DFT results

- amorphous HfO2 with 6.7×10¹⁴ OH/cm², trichloro(cyclopentadienyl)hafnium adsorbed on a full inhibitor layer of acetic acid (bound by AcOH + OH* → C2H3O2* + H2O; 6.7 per nm²), simulation cell cross-section 1.19 nm²: transition-state theory on HSE06-D3(BJ)//r2SCAN+rVV10 (remark: not checked against measurements; one patch of a glass that a learned potential made; with estimated vibrations) Arrhenius Ea for molecular desorption at 250 °C 1.16 eV, decadic logarithm of the molecular desorption rate constant in s⁻¹ at 150 °C 5.9, decadic logarithm of the molecular desorption rate constant in s⁻¹ at 250 °C 8.6, decadic logarithm of the molecular desorption rate constant in s⁻¹ at 350 °C 10.4
- clean (0001) surface of ruthenium, reaction Hf(NMe2)4 → C8H23HfN4* + H* (by C-H scission; Hf(NMe2)4 = tetrakis(dimethylamido)hafnium) at a full inhibitor layer of octylphosphonic acid (bound by OctPO3H2 → PC8H18O3* + ½ H2; 5.7 per nm²), less one molecule per cell,, surface cell area 1.57 nm², p = 10 Pa: transition-state theory on r2SCAN+rVV10 (remark: not checked against measurements; from a constrained structure, not a true saddle; the reference layer relaxed to a lower form; with estimated vibrations) log10 A (s⁻¹), reaction from the adsorbed state, 250 °C 8.6, log10[k(250 °C)/s⁻¹] for the adsorbed precursor state reacting -49.9
- clean (110) surface of tungsten, reaction ZrCp(NMe2)3 → Zr(C5H5)(NMe2)2* + NMe2* (ZrCp(NMe2)3 = (cyclopentadienyl)tris(dimethylamido)zirconium) at a full inhibitor layer of butanethiol (bound by BuSH → C4H9S* + ½ H2; 6.1 per nm²), simulation cell cross-section 1.48 nm²: optB88-vdW//r2SCAN+rVV10 (remark: not checked against measurements; a surface atom is drawn up, over an unknown barrier; from a constrained structure, not a true saddle) saddle-point energy relative to the isolated reactants 9.23 eV, activation energy from the adsorbed state 9.92 eV, ΔETS, inhibited minus uninhibited surface, each at its best site 11.78 eV
- fluorine-functionalized amorphous SiO2 at a coverage of 4.1 F/nm², bis(cyclopentadienyl)ruthenium adsorbed, surface cell area 1.45 nm², p = 10 Pa: transition-state theory on rev-vdW-DF2//r2SCAN+rVV10 (remark: not checked against measurements; one patch of a glass that a learned potential made; the slab has a lower form) log10(equilibrium coverage) of the molecularly adsorbed species at 250 °C, as a fraction of sites and with reactions neglected -7.9
- clean TiN(100) surface, reaction Mo(CO)6 → Mo(CO)5* + CO* at a full inhibitor layer of acetic acid (bound by AcOH → C2H3O2* + ½ H2; 5.6 per nm²), surface cell area 1.78 nm², p = 10 Pa: transition-state theory on optB88-vdW//r2SCAN+rVV10 (remark: not checked against measurements; a by-product's leaving isn't counted; the product can fall back, so it assumes a further step that takes 1 s; with estimated vibrations) log10(r_net / s⁻¹) per site at 150 °C, competing reactions neglected -25.5, log10(r_net / s⁻¹) per site at 250 °C, competing reactions neglected -23.7, log10(r_net / s⁻¹) per site at 350 °C, competing reactions neglected -22.4
- clean (111) surface of copper, reaction [C6H6N]* + Si2Cl6 → Cl* + [C6H6N]Si(SiCl3)Cl2 at a full inhibitor layer of aniline (bound by aniline → C6H6N* + ½ H2; 5.4 per nm²), simulation cell cross-section 1.48 nm²: r2SCAN+rVV10 (remark: not checked against measurements; a higher saddle may lie on the way; a surface atom is drawn up, over an unknown barrier; an inhibitor lifts off the surface, over an unknown barrier; an unconfirmed saddle) saddle-point energy relative to the isolated reactants 1.63 eV, activation energy from the adsorbed state 1.97 eV